| Compound | Symmetry | Theory | Theoretical smallest direct gap [eV] | Theoretical SOC-corrected band gap [eV] |
|---|---|---|---|---|
| CoSb(PO4)2 | P-1 | HSE06 hybrid DFT | 3.08 | 3.03 |